Computed values

formula & space group & method & B$_{0}$ [GPa] \\
\hline
Al$_{5}$GaP$_{6}$ & P31m & r2SCAN+rVV10 & 91 \\